With DFT-r2SCAN, we obtain for Ta6MnGa in Pm-3 a states at Fermi level with spin-orbit coupling of 0.63 per eV per atom.
With r2SCAN+rVV10, we obtain for K$_2$S$_5$Se in P1 a volume of 30.3 Å³/atom.